## MoB4 in Immm, (110) surface, 7.6 Å film
GGA-PBE results
electronic density of states near the Fermi level (within about 0.2 eV): 0.269 states/eV per atom